r²SCAN+rVV10 predicts that Rh$_{4}$BaAs$_{12}$ in Im$\bar{3}$ has a net magnetic moment of 0.00 μB/atom.